{"formula": "gas-phase dissociative electron attachment e⁻ + In(MeCp)Me2 → InMe2 + MeCp⁻", "xc": "r2SCAN-D4//ωB97X-D3(BJ)", "remark": "not checked against measurements", "thermodynamic threshold energy at 0 K [eV]": 0.83}
{"formula": "the gas-phase dissociative ionization e⁻ + TaO2 → TaO⁺ + O + 2 e⁻", "xc": "B2GP-PLYP-D3(BJ)//ωB97X-D3(BJ)", "remark": "not checked against measurements", "thermodynamic threshold energy at 0 K [eV]": 14.75}
{"formula": "gas-phase ion-pair formation e⁻ + GaEtCl → GaCl⁻ + C2H5⁺ + e⁻", "xc": "B2GP-PLYP-D3(BJ)//ωB97X-D3(BJ)", "remark": "not checked against measurements", "thermodynamic threshold energy at 0 K [eV]": 8.60}
{"formula": "gas-phase dissociative ionization e⁻ + SiMe3Br → SiMe3⁺ + Br + 2 e⁻", "xc": "r2SCAN-D4//ωB97X-D3(BJ)", "remark": "not checked against measurements", "thermodynamic threshold energy at 0 K [eV]": 10.54}
{"formula": "electron-attachment-induced fragmentation of vapor-phase SbBr2 into SbBr⁻ and neutral Br", "xc": "r2SCAN-D4//ωB97X-D3(BJ)", "remark": "not checked against measurements", "thermodynamic threshold energy at 0 K [eV]": 1.24}
{"formula": "electron-attachment-induced fragmentation of vapor-phase MoO2Br into MoO2⁻ and neutral Br", "xc": "PBE0-D3(BJ)//ωB97X-D3(BJ)", "remark": "not checked against measurements", "thermodynamic threshold energy at 0 K [eV]": 1.86}
{"formula": "gas-phase dissociative ionization e⁻ + nPrNH2 → nPr + NH2⁺ + 2 e⁻", "case": "parent molecule: propylamine", "xc": "r2SCAN-D4//ωB97X-D3(BJ)", "thermodynamic threshold energy at 0 K [eV]": 14.33}
{"formula": "gas-phase dissociative ionization e⁻ + CoEt(CO)3 → CoEt(CO)2⁺ + CO + 2 e⁻", "xc": "ωB97M-V//ωB97X-D3(BJ)", "remark": "not checked against measurements; far from the other functionals; the double hybrid and the other functionals disagree", "thermodynamic threshold energy at 0 K [eV]": 7.55}
{"formula": "Br⁺ fragment ion production via e⁻ + SiF2Br → SiF2 + Br⁺ + 2e⁻ in the gas phase", "xc": "r2SCAN-D4//ωB97X-D3(BJ)", "remark": "not checked against measurements", "thermodynamic threshold energy at 0 K [eV]": 14.13}
{"formula": "gas-phase dissociative ionization e⁻ + GaMe2(NH3) → GaMe(NH3) + CH3⁺ + 2 e⁻", "xc": "B2GP-PLYP-D3(BJ)//ωB97X-D3(BJ)", "remark": "not checked against measurements", "thermodynamic threshold energy at 0 K [eV]": 11.39}
{"formula": "gas-phase ion-pair dissociation e⁻ + WH2F3 → WH2F2⁺ + F⁻ + e⁻", "xc": "r2SCAN-D4//ωB97X-D3(BJ)", "remark": "not checked against measurements", "thermodynamic threshold energy at 0 K [eV]": 9.86}
{"formula": "the gas-phase dissociative ionization e⁻ + Mo(CO)3(PH3) → Mo(CO)2(PH3) + CO⁺ + 2 e⁻", "xc": "PBE0-D3(BJ)//ωB97X-D3(BJ)", "remark": "not checked against measurements", "thermodynamic threshold energy at 0 K [eV]": 16.06}
{"formula": "F⁺ fragment ion production via e⁻ + WO2F → WO2 + F⁺ + 2e⁻ in the gas phase", "xc": "r2SCAN-D4//ωB97X-D3(BJ)", "remark": "not checked against measurements", "thermodynamic threshold energy at 0 K [eV]": 23.89}
{"formula": "gas-phase dissociative electron attachment e⁻ + PH2(iPr) → PH2 + iPr⁻", "xc": "r2SCAN-D4//ωB97X-D3(BJ)", "remark": "not checked against measurements", "thermodynamic threshold energy at 0 K [eV]": 2.92}
{"formula": "gas-phase ion-pair formation e⁻ + Se(tBu)Cl → SeCl⁻ + tBu⁺ + e⁻", "xc": "r2SCAN-D4//ωB97X-D3(BJ)", "remark": "not checked against measurements", "thermodynamic threshold energy at 0 K [eV]": 6.73}
{"formula": "gas-phase dissociative ionization e⁻ + ZnH(vinyl) → Zn(vinyl) + H⁺ + 2 e⁻", "xc": "CCSD(T)//ωB97X-D3(BJ)", "remark": "not checked against measurements", "thermodynamic threshold energy at 0 K [eV]": 17.03}